First-principles data

With r2SCAN meta-GGA, we obtain for single missing O atom in a stack of amorphous SiO₂ between two TaN(001) electrodes with 4.0 further O atoms per nm² (8.0 Å from the electrode's outer plane at interface 2, in the amorphous SiO2, at a site bonded to 2 Si, 8.0×10¹³ per cm²) (remark: one site in one model) a q at EF of the electrode of 0.00 e and a nearest Si-Si distance spanning the vacancy of 2.31 angstrom.

Calculations on the gas-phase dissociative ionization e⁻ + Ir(C5Me5)(C2H4)2 → Ir(C5Me5)(C2H4)⁺ + C2H4 + 2 e⁻ with r2SCAN-D4//ωB97X-D3(BJ) (remark: not checked against measurements) yield a thermochemical reaction threshold ΔE(0 K) of 8.09 eV.